Calculated properties

* HgO8W2Zn3 (P1), ε = +2.4% along [001], all other strain components zero: r²SCAN frequency of the lowest Γ-point optical mode (negative values denote imaginary frequencies) 29.50 cm-1, ε∞ (isotropic average) 5.983, long-wavelength refractive index n∞ averaged over polarisation directions 2.446
* AsBiCaMgSr (Cmc21): PET-OMAD-S (machine-learned potential) (remark: without LO-TO splitting) highest optical phonon frequency at Γ 260 cm-1
* GaIn3S2Se2 (Cm), at p = 6 GPa: HSE06+D3(BJ) (remark: without LO-TO splitting) highest optical phonon frequency at Γ 320 cm-1
* Ag3ScY (Cmcm): HSE06 calculated electronic band gap 0.00 eV